Simulation summary

| Formula | Method | d-band center of surface-layer W relative to the Fermi level [eV] |
|---|---|---|
| W(110) under 3% of biaxial compression | r2SCAN+rVV10 | -0.04 |